Simulation summary

[GGA-PBEsol] HfSi2 (C2/c), Gd substituting for Hf, 1 in 10: DOS near E_F (about ±0.4 eV) = 0.242 states/eV per atom, spin polarization near E_F = -6.05 %, total magnetic moment per cell = 6.959 μ_B, max. atomic spin moment m_s = 6.888 μ_B
[r²SCAN] ZrGeO4 (zirconium germanate) (C2/c, no. 15), Pb_Zr, 1 in 4: calculated largest spacing between adjacent energy levels near the Fermi level = 2.168 eV, calculated ε(lowest unoccupied) − ε(highest occupied) = 2.168 eV
[SevenNet-l3i5 (machine-learned potential)] Li2MgCoN2 (R3m, no. 160) (remark: not the ground state): bulk modulus K = 96 GPa
[LDA] LaY4Al5 (P4/mmm, no. 123), V_Y (q = 0) (site 1 of 2), 40-atom cell, from the pure elements (remark: doubtful: it includes the strain energy of another functional's geometry): formation energy = 2.24 eV